Computed values

1. low-density amorphous structure of InGaZnO₄ at 5.53 grams per cubic centimetre, O atom (neighbours Ga at 1.94 Å (which has 4 O), Zn at 2.04 Å (4 O), In at 2.26 Å (4 O), In at 2.32 Å (6 O); 2.91 Å from the defect) at an O vacancy holding one H (charge +1; as H on metal; the missing O was bonded to 2 In and 1 Zn; nearest metals In at 1.9 Å, In at 2.0 Å, In at 3.2 Å, Zn at 3.4 Å and In at 3.4 Å): r2SCAN ΔSCF (remark: not checked against measurements; a learned potential made the glass; includes a lasting rearrangement of the glass; without the cell's charged background, about 0.2 eV higher per unit of positive charge) ΔBE(O 1s) relative to the O mean in the defect-free film -0.24 eV